Calculated properties

Task: estimate the LDA result for cubic Al₄ZnMgO₈ [#216] (pressure: 20 GPa) (remark: doubtful).
Answer: hole effective mass (harmonic mean over directions) 1.113 m_e

Task: estimate the PBEsol result for Ga5InP6 [P3m1].
Answer: hole effective mass (harmonic mean over directions) 0.276 m_e